When Cu2PtNi (space group R3m) is calculated with MACE-MPA-0 (machine-learned potential), the elastic constant C44 is 57.80 GPa, the Poisson's ratio (Hill average) is 0.326, the longitudinal speed of sound in a polycrystal is 4.697 km/s, the transverse speed of sound in a polycrystal is 2.387 km/s and the elastic Debye temperature is 339.3 K. We ran PBE on SrMgF4 (space group R-3m) and found that its elastic constant C44 is 44.33 GPa. When Zn2STe (space group No. 160) is calculated with Stillinger-Weber (force field), the elastic constant C44 is 28.07 GPa, the Poisson's ratio (Hill average) is 0.330, the longitudinal speed of sound in a polycrystal is 5.379 km/s, the transverse speed of sound in a polycrystal is 2.710 km/s and the elastic Debye temperature is 312.5 K. When osbornite (titanium nitride) is calculated with PBE, the elastic constant C44 is 164.5 GPa, the Poisson's ratio (Hill average) is 0.226, the longitudinal speed of sound in a polycrystal is 9.919 km/s, the transverse speed of sound in a polycrystal is 5.901 km/s and the elastic Debye temperature is 915.9 K. When it is measured, the C44 is 170 GPa (cubic), the Poisson's ratio is 0.19 (cubic), the longitudinal speed of sound is 9.4 km/s (Brillouin scattering), the transverse speed of sound is 5.72 km/s (Brillouin scattering) and the Debye temperature is 650 K.